Q: What does r2SCAN on HSE06 geometries give for the carbon–boron complex (C<sub>i</sub>–B<sub>Si</sub>) in Si (charge 0, spin 1/2, about C2v symmetry, nucleus: Si with 4 Si at 2.34 to 2.36 Å, 3.37 Å from the atom with the most spin, mean of 4 alike)?
A: The spin density integrated over the atom's Voronoi cell is 0.027 electrons.